DFT results

Ba8Sn3GeP8 in P1, -1.6% biaxial strain in the (001) plane | r²SCAN | length of lattice vector a: 7.551 Å | length of lattice vector b: 8.623 Å | c: 9.834 Å | density: 4.769 g/cm3 | mean nearest-neighbour (NN) spacing: 2.729 Å | minimum first-shell distance around P: 2.292 Å
Ge7Si6C3 in R3m, at 3 GPa | r²SCAN | length of lattice vector a: 3.606 Å | c: 72.28 Å | density: 4.364 g/cm3 | mean nearest-neighbour (NN) spacing: 2.158 Å | minimum first-shell distance around C: 1.974 Å | longest center-to-vertex distance in the C coordination polyhedron: 2.163 Å